According to r²SCAN+rVV10//rev-vdW-DF2, SiI* → I* + Si* on the Si-terminated C54-TiSi2(111) surface (remark: not checked against measurements; the surface itself rearranges) has a reaction energy (each species adsorbed separately) of -0.22 eV.
According to r²SCAN with half a core hole, an O atom (neighbours Ga at 1.83 Å (which has 4 O), Zn at 1.94 Å (4 O), Ga at 2.07 Å (5 O), In at 2.43 Å (6 O)) in amorphous phase of In-Ga-Zn-O with 1:3:2 cation stoichiometry (melt-quench model no. 4, without defects, 1 eV smearing, energy calibration from the experimental ZnO peak position) (remark: such values missed their lab check; a learned potential made the glass) has an onset of the O K-edge absorption (where the cross-section reaches 0.25 Mb) of 532.53 eV, a centroid of the O K-edge absorption (over 528 to 548 eV) of 538.91 eV, a peak energy of the O K-edge absorption (1st of 3 peaks) of 536.4 eV, a peak energy of the O K-edge absorption (2nd of 3 peaks) of 542.4 eV and a peak energy of the O K-edge absorption (3rd of 3 peaks) of 544.9 eV.
At the optB88-vdW//rev-vdW-DF2 level, NH2NH adsorbed on Ru(0001) precovered with 9.8 O per nm² (1.02 nm² cell) (remark: the same calculation in rev-vdW-DF2 missed its lab check on clean surfaces) shows a formation energy (against NH3(g) and H2(g)) of 0.14 eV and a change in adsorption energy from the clean surface (positive if weaker) of 0.06 eV.
According to LAK on r²SCAN geometries, an O atom (bonded to 4 In; 3.00 Å from the defect) at an O vacancy holding two H (charge 0; as two H on metals; the missing O was bonded to 2 In and 2 Zn; nearest metals Zn at 1.9 Å, In at 2.2 Å, Zn at 2.5 Å, In at 2.5 Å and Zn at 3.0 Å) in amorphous phase of In-Ga-Zn-O with 3:1:1 cation stoichiometry (remark: such values missed their lab check; a learned potential made the glass) has a quadrupole coupling C_Q of ¹⁷O of 1.47 MHz.
According to PW6B95-D3(BJ)//ωB97X-D3(BJ), the reactant complex of the gas-phase reaction MoOF4 + cyclo[CH2SiH2CH2SiH2] → MoO(CH2SiH2CH2SiH2F)F3 (singlet; second reactant: a molecular model of a carbosilane ring of two Si; surface modeled: a low-k organosilicate) (remark: not checked against measurements) has an enthalpy at 298 K relative to the separated reactants of -29.5 kJ/mol.
According to HSE06, Cd on Ga's site in CuAu-ordered GaAlAs2 [P-4m2] (an ordered alloy, with the pure elements as reservoirs) (remark: not checked against measurements) has a formation energy with Fermi level in mid gap of 0.89 eV, a most stable charge with Fermi level in mid gap of -1 e, a formation energy with Fermi level at valence band top (charge 0) of 1.53 eV and a formation energy with Fermi level at valence band top (charge -1) of 1.81 eV.
At the r²SCAN+rVV10 level, an O atom (in C8H10O2Ru; bonded to C, and to 2 W of the surface) of reacted tricarbonyl(2,3-dimethylbutadiene)ruthenium (split into C8H10O2Ru (on W) and CO (on W)) on pristine tungsten (110) substrate (adsorbed at an areal density of 0.88/nm²) (remark: other products may be lower) shows a bond length O-C of 1.38 Å, a shortest bond length O-W (to the surface) of 2.11 Å, a longest bond length O-W (to the surface) of 2.36 Å and a height above the adsorbate-free surface's top heavy atom of 1.8 Å.
At the PBEsol with a finer k-mesh on r²SCAN+rVV10 geometries level, a tetragonal P4mm PbTiO3(001) ferroelectric capacitor with Cr(001) electrodes under short-circuit boundary conditions (PbO-terminated film of 17 cation planes, bcc Cr electrodes coherently strained to the film, sharp interfaces, monodomain) (remark: the same calculation in HSE06 missed its lab check; carriers spilled into the film in r2SCAN+rVV10, so barriers and fields reflect a pinned band edge, not the interface) shows an electron barrier (interface that the polarization points away from) of -0.10 eV, an electron barrier (interface that the polarization points toward) of 0.08 eV, a hole barrier (interface that the polarization points away from) of 1.80 eV and a hole barrier (interface that the polarization points toward) of 1.62 eV.